DFT results

| formula | space group | case | functional | result |
|---|---|---|---|---|
| CoRuCu2Al8 | I4/mmm | - | MACE-MPA-0 (machine-learned potential) | atomic volume 16 Å³/atom |
| monoclinic HfS3 | P21/m | 2D slab, 2 layers | PBE+D3(BJ) | energy of cleavage 0.4 J/m2 |
| orthorhombic GeHfO4 | Cmmm | In_Ge defect, 1 in 4 | PET-MAD-S 1.6 (machine-learned potential) | substitution energy 1.5 eV |
| orthorhombic Al2InN3 | Cmc21 | - | PBEsol | theoretical VBM–CBM gap 2.1 eV |